DFT results

According to ωB97X-D3(BJ), the first-order saddle point on the gas-phase ligand-exchange pathway from RhF6 + SiCl4 to RhClF5 + SiCl3F (quartet path, step 1 of 2) has a length of the Rh–F bond that is cleaved in the reaction of 2.02 Å, a MBO of the Rh–F bond that breaks in the reaction of 0.39, a length of the Si–Cl bond that is cleaved in the reaction of 3.04 Å, a MBO of the Si–Cl bond that breaks in the reaction of 0.16, a Rh–Cl separation for the bond created by the reaction of 4.14 Å and a Mayer bond order of the new Rh–Cl bond made by the reaction of 0.00.

According to HSE06 on r2SCAN+rVV10 geometries, polar orthorhombic (Pca21) HfO2 with Y on 6.25% of the cation sites and compensating vacancies on 1.56% of the O sites ((111)-oriented film at 0% biaxial strain, single Hf30Y2O63 special quasirandom structure, lowest unconstrained polarization-switching path found for 32 formula units) has a computed bandgap (at the transition state) of 5.2 eV.

At the r²SCAN level, an O atom (bonded to 3 In and 1 Zn; 3.29 Å from the defect) at an O vacancy (charge 0; the missing O was bonded to 3 In; nearest metals In at 1.8 Å, In at 1.9 Å, In at 2.2 Å, Zn at 3.4 Å and Zn at 3.5 Å) in amorphous In-Zn oxide (In:Zn = 5:1) (remark: not checked against measurements; a learned potential made the glass; it may ionize in a larger cell; includes a lasting rearrangement of the glass; with the core hole its sign may differ) shows an O 1s binding energy shift without final-state effects, relative to the O average in the defect-free film of 0.34 eV and an initial-state chemical shift of the O 1s XPS binding energy from the same atom's defect-free value of 0.05 eV.

At the RPBE//rev-vdW-DF2 level, CH3OH* → CH3* + OH* on CO/Ir(211) (CO precoverage = 9.1 nm⁻²) (cell cross-section 1.09 nm^2) (remark: only an estimate, as no saddle converged) shows an activation barrier for the back reaction starting from separately adsorbed products of 1.36 eV, a transition-state energy relative to the gas-phase reactant of 2.55 eV and a TS energy shift, covered minus clean surface, gas-referenced of 1.22 eV.

At the rev-vdW-DF2 level, Ir in place of one Co atom in the top plane of the ferromagnetic Co(0001) surface (remark: this method missed its lab check on pure metals) shows an E_sub (Ir from Ir(s), Co to FM Co(s)) of -0.02 eV and an E_segr from a like site at 4.0 Å depth to this site (negative if exothermic) of -0.22 eV.

At the PBEsol on rescaled r2SCAN geometries level, a self-supporting film (orientation (001), thickness 1.07 nm) of TiSi2 (space group Cmcm, #63) (6-layer slab) (remark: this method missed its lab check on elements' work functions) shows a work function of 4.51 eV.

At the HSE06 ΔSCF level, an O atom (bonded to 2 Si at 1.63 to 1.67 Å with an angle of 116°; 3.1 Å from the defect's centre; 0.4 Å into the amorphous SiO2 from the interface) at a Ge dangling bond (backed by two Si and one Ge) (charge +1; 1.8 Å into the Si0.75Ge0.25 from the interface) in a stack of SiO2 on relaxed Si0.75Ge0.25(001) (remark: atoms' shifts narrowly missed their lab check; one small model of the interface; the alloy is an ordered stand-in) shows an O 1s core-electron binding energy shift (ΔCEBE), zeroed at the interior average of the amorphous SiO2 film without the defect of -0.85 eV.

At the PBE0-D3(BJ)//ωB97X-D3(BJ) level, the reactant complex of the gas-phase oxidative addition Rh(C2H4)(acac) + PH3 → RhH(C2H4)(acac)(PH2) (singlet; acac: acetylacetonate) (remark: not checked against measurements) shows a ΔH(298 K) relative to separated reactants of -181.1 kJ/mol.

At the r2SCAN with HSE06 band edges level, a Pd atom occupying an Al lattice site in Al7InN8 (space group Cm, #8) (ordered compound, not a random alloy, Wyckoff site 2a, 4 × N at d_avg = 1.91 Å) (remark: less sure for a partly filled d or f shell; the host's gap may be too narrow) shows a (1+/0) CTL above the VBM of 1.19 eV, a (1+/0) CTL below the CBM of 3.34 eV, a (0/1-) CTL above the VBM of 2.40 eV, a (0/1-) CTL below the CBM of 2.13 eV, a (1-/2-) CTL above the VBM of 3.38 eV and a (1-/2-) CTL below the CBM of 1.15 eV.

At the rev-vdW-DF2 level, an adlayer of Me-amd on Al/Cu-terminated θ-CuAl2(101) (1.41 nm² cell, Me-amd: N,N'-dimethylacetamidinate) (remark: not checked against measurements) shows an integral formation energy per adsorbate at 0.7 nm⁻² coverage, vs. CH4(g), NH3(g) and H2(g) of 2.85 eV, an integral formation energy per adsorbate at 1.4 nm⁻² coverage, vs. CH4(g), NH3(g) and H2(g) of 2.83 eV and an integral formation energy per adsorbate at 4.3 nm⁻² coverage, vs. CH4(g), NH3(g) and H2(g) of 3.58 eV.

At the transition-state theory on rev-vdW-DF2//r2SCAN+rVV10 level, the reaction N-TaCl4* + NH2 → N-TaCl3(NH2)* + Cl (ligand's substitution by a radical; following N-H* + TaCl5 → N-TaCl4* + HCl; the grafted Ta is bonded to one N of the surface) on θ-TaN(0001) with 1 ML NH on the bulk-continuation N sites (periodic surface cell, 0.89 nm²) (remark: not checked against measurements; its electronic state is in doubt; the products lie above the transition state) shows a log₁₀ of the first-order rate constant for reaction from the adsorbed state, in s⁻¹, at 100 °C of 7.4, a log₁₀ of the first-order rate constant for reaction from the adsorbed state, in s⁻¹, at 200 °C of 8.4, a log₁₀ of the first-order rate constant for reaction from the adsorbed state, in s⁻¹, at 300 °C of 9.1 and a log₁₀ of the first-order rate constant for reaction from the adsorbed state, in s⁻¹, at 400 °C of 9.6.

At the RPBE on r2SCAN geometries level, a Si atom occupying an Al lattice site in Al2Au (space group Fm-3m, #225) (Δμ_i ≤ 0 and vacancy E_f ≥ 0 as the only bounds on the rich limits, no limits from other compounds) (remark: not checked against measurements) shows a heat of solution of bulk silicon at the Au-rich limit of 0.32 eV and a heat of solution of bulk silicon at the Al-rich limit of 0.94 eV.

At the rev-vdW-DF2 level, H2 adsorption on NiSi(111) terminated by both Ni and Si, bearing 1.9 preadsorbed ethylcyclopentadienyl ligands per nm² (cell cross-section 1.54 nm^2) (remark: this method missed its lab check on clean surfaces; the clean surface's cell may differ in width) shows a change in E_ads with respect to the pristine surface (positive = less strongly bound) of -0.02 eV.

According to HSE, interstitial Ge in monoclinic ZrO2 (space group P21/c) (in the lowest form on its migration path) (remark: a rival form or path lies close; not checked against measurements) has a relaxation volume of the defect with charge 0 of 12.7 Å^3.

According to PBEsol on HSE06 geometries, an interstitial Co atom in Ge (at the measured lattice, charge +1, spin 1, about Td symmetry, nucleus: Ge with 4 Ge at 2.45 to 2.49 Å and 1 Co at 2.53 Å, 2.53 Å from the atom with the most spin, mean of 4 alike) has a site spin magnetisation (Voronoi-cell integration) of 0.028 electrons.

According to HSE06 ΔSCF on r2SCAN+rVV10 geometries, a surface O atom (bonded to 3 Hf, and to B of the adsorbate; 3.6 Å below the adsorbate-free surface's top heavy atom) beside intact adsorbed BH3 on amorphous HfO2 with a surface OH density of 6.7 nm⁻² (0.84 nm⁻² coverage) (remark: its lab check passed, but had no case like this; one small patch, and a learned potential made the glass) has an O 1s BE (vs. E_vac of the adsorbate-free surface, one-point calibration to experiment) of 535.83 eV and an O 1s core-level shift with respect to the substrate line of 1.48 eV.

At the harmonic transition-state theory on RPBE//rev-vdW-DF2 level, the reaction ScCp2Cl* → Sc(cyclo[CCHCHCHCH])CpCl* + H* on Al/Sc-terminated Al3Sc(111) precovered with 15.3 Al per nm² (cell cross-section 2.03 nm^2) (remark: the surface itself rearranges; the layer rearranges into a higher form than its reference, and a lower one may exist; may be too fast, as any rise to the separated fragments isn't counted) shows a 200 °C forward rate constant, log10(k/s⁻¹) of -2.2, a 300 °C forward rate constant, log10(k/s⁻¹) of 0.4 and a 400 °C forward rate constant, log10(k/s⁻¹) of 2.2.

At the r2SCAN+rVV10 level, a shorted BaTiO3-based FeCAP (P4mm phase, (001) orientation) with Pt(001) electrodes (17 cation planes thick, ending in BaO, at -3% biaxial strain, fcc Pt strained to fit the film, abrupt single-domain model, at the interface that the polarization points toward) (remark: not checked against measurements) shows a film–electrode spacing, measured from the outermost cations to the first electrode plane of 3.09 Å, a buckling of the first electrode layer of 0.03 Å, an electrode Bader charge (half nearest the interface) of -2.44 e/nm², an average net Bader charge of the outermost O in the film of -1.25 e and a greatest out-of-plane protrusion of the film's O atoms past its interfacial cation layer of -0.34 Å.

According to r2SCAN+rVV10 on rescaled rev-vdW-DF2 geometries, one Ir atom filling a single Nb vacancy 3.3 Å beneath the Si-terminated (10-12) facet of NbSi2 (remark: the same calculation in rev-vdW-DF2 missed its lab check on pure metals) has a substitution energy of Ir for Nb relative to bulk Ir and bulk Nb of 0.72 eV and an E_segr from a like site at 4.1 Å depth to this site (negative if exothermic) of -0.36 eV.

At the HSE06 on r2SCAN geometries level, an O atom (bonded to 1 In and 2 Ga; to 1 In, 2 Ga and 1 Zn without the defect; 2.37 Å from the defect) at an O vacancy (charge +2; the missing O was bonded to 1 In and 2 Ga; nearest metals In at 1.9 Å, Ga at 2.5 Å, Ga at 2.6 Å, Ga at 3.0 Å and Ga at 3.3 Å) in amorphous multicomponent oxide with In, Ga and Zn cations in a mole ratio of 2:3:1 (remark: such values missed their lab check; a learned potential made the glass) shows a ¹⁷O quadrupole coupling constant (C_Q) of 4.51 MHz.

At the PBEsol on rescaled r2SCAN geometries level, the Ag-S complex formed by replacing two Cu atoms with one Ag and one S in Cu (space group Fm-3m, #225) (periodic simulation cell of 108 sites) (remark: the same calculation in r2SCAN missed its lab check on indium's pairs in Cu and Ag) shows an E_bind for the most energetically favourable geometry found (positive if bound) of 0.019 eV.

According to PBEsol + harmonic transition-state theory on rescaled r2SCAN geometries and vibrations, F migration by the interstitial mechanism in Nb2N (space group P-31m) (in the fastest direction, within the (001) plane, under 1 bar of F2, as if the solution stayed dilute and no compound formed) (remark: not checked against measurements; one hop wasn't confirmed by a DFT saddle, so a barrier may be higher) has a common logarithm of the permeability coefficient in atoms per metre per second at 400 °C of 15.8 and a common logarithm of the permeability coefficient in atoms per metre per second at 800 °C of 16.5.

At the HSE level, an O vacancy with added F near the interface of monoclinic HfO2(001) on amorphous SiO2 (2.5 Å into the monoclinic HfO2 from interface 1) (remark: one site in one model; not checked against measurements) shows a passivation reaction energy (negative if exothermic) exchanging atoms with F2 molecules (Fermi level at mid-gap of monoclinic HfO2) of -5.08 eV and a passivation reaction energy (negative if exothermic) from HF, releasing 1/2 H2 (Fermi level at mid-gap of monoclinic HfO2) of -2.17 eV.

According to LAK on r2SCAN geometries, an O atom (bonded to 1 In and 3 Zn; 2.52 Å from the defect) at interstitial H (charge -1; as a hydroxyl; nearest metals Zn at 2.4 Å, Zn at 2.4 Å, In at 2.6 Å, Zn at 2.7 Å and In at 2.9 Å) in amorphous In-Zn oxide (In:Zn = 1:5) (remark: such values missed their lab check; a learned potential made the glass; it may ionize in a larger cell; metals trap two of the electrons, and in HSE06 such forms are almost never as stable as charge +1) has a ¹⁷O quadrupole coupling constant (C_Q) of 3.86 MHz.